DFT results

tetragonal GeSiZr$_4$ in P4/nbm, tetragonal, 1/1 superlattice
functional: MN15-L
density of states within about 0.4 eV of the Fermi level: 0.536 states/eV per atom

Li3AgH4Se4 in P2
functional: DFT-r2SCAN
formation energy: -0.57 eV per atom

ZrRu2Ge2 in I4/mmm
functional: DFT-HSE06
theoretical band gap: 0.00 eV

orthorhombic Ag$_4$GaIn in Amm2, orthorhombic, 1/1 superlattice
functional: MACE-MPA-0 (machine-learned potential)
shear modulus (Hill average): 15.31 GPa
Young's modulus (Hill average): 42.54 GPa
highest zone-centre vibration of the computed cell: 137.2 cm⁻¹
Poisson's ratio (Hill average): 0.390
longitudinal speed of sound in a polycrystal: 3.044 km/s
transverse speed of sound in a polycrystal: 1.295 km/s